DFT results

rev-vdW-DF2 run on gaseous ZnC7H14O in the saturated vapor over solid Zn4(C5H9O)4(Et)4 (C5H9O has SMILES [O-]CC1CCC1), molecular crystal, space group I41/a, 2 formula units per primitive cell (remark: this method missed its lab check on differences between like compounds; melting and decomposition are ignored; this method overstates metal-organics' vapor pressures, on average over tenfold; this functional's sublimation energies depend on the pseudopotentials) finished: mole fraction at T(P_vap = 1 Torr) = 0.37
r²SCAN+rVV10//rev-vdW-DF2 run on gaseous YC14H19O in the saturated vapor over solid Y2(OtBu)2(C5H5)4, molecular solid in P21/c, primitive cell of 2 formula units, assumed to pack like the corresponding erbium compound (remark: the same calculation in rev-vdW-DF2 missed its lab check on differences between like compounds; melting and decomposition are ignored; a very soft mode may overstate the entropy and pressure) finished: mole fraction at T(P_vap = 1 Torr) = 0.95
r²SCAN-D4//rev-vdW-DF2 run on gaseous HfC20H40O5 in the saturated vapor over solid Hf2(thd)2(OiPr)6, molecular crystal, P-1 symmetry, 1 formula unit per primitive cell, ordered stand-in for a disordered structure (remark: the same calculation in rev-vdW-DF2 missed its lab check on differences between like compounds; melting and decomposition are ignored; this method overstates metal-organics' vapor pressures, on average over tenfold; a very soft mode may overstate the entropy and pressure) finished: mole fraction at T(P_vap = 1 Torr) = 0.037
rev-vdW-DF2 run on gaseous HfC10H27N3Si in the saturated vapor over solid Hf2(C6H15NSi)2(NMe2)4 (C6H15NSi has SMILES CC(C)(C)[Si](C)(C)[N-2]), molecular crystal, space group P21/c, 2 formula units per primitive cell (remark: this method missed its lab check on differences between like compounds; melting and decomposition are ignored; this method overstates metal-organics' vapor pressures, on average over tenfold; this functional's sublimation energies depend on the pseudopotentials) finished: mole fraction at T(P_vap = 1 Torr) = 1.4e-25
r²SCAN+rVV10//rev-vdW-DF2 run on gaseous MoCl5 in the saturated vapor over solid Mo2Cl10, molecular crystal, SG P21/c, 4 f.u./primitive cell (remark: the same calculation in rev-vdW-DF2 missed its lab check on differences between like compounds; melting and decomposition are ignored; the crystal's vibrations may need more k-points; the crystal's electronic state is unsure) finished: mole fraction at T(P_vap = 1 Torr) = 1